Simulation summary

In2GaSe3 (Cm), sheet, 2 layers
functional: PBE+D3(BJ)
avg. NN distance r_NN: 2.571 Å
geometric thickness (center to center of the outermost atoms): 13.82 Å
mean interlayer d-spacing: 8.243 Å

Cr3Te4 (C2/m), (110) surface, 11.2 Å film
functional: DFT-PBEsol
avg. NN distance r_NN: 2.651 Å
extent of the slab's atomic coordinates along the surface normal: 10.09 Å
separation of the closest pair of atoms: 2.593 Å

(010) Li₃AlGa₂S₃Se₃ surface (Cm, monoclinic), 5.5 Å film
functional: DFT-r2SCAN
avg. NN distance r_NN: 2.354 Å
extent of the slab's atomic coordinates along the surface normal: 3.962 Å
separation of the closest pair of atoms: 2.217 Å

(100) Zn₆TeS₂Se₃ surface (C2, monoclinic), 6.0 Å film
functional: DFT-PBEsol
avg. NN distance r_NN: 2.332 Å
extent of the slab's atomic coordinates along the surface normal: 4.456 Å
separation of the closest pair of atoms: 2.264 Å